DFT results

When AgPtO2 (P2/m) is calculated with r2SCANh, the ΔHf is -0.46 eV atom⁻¹.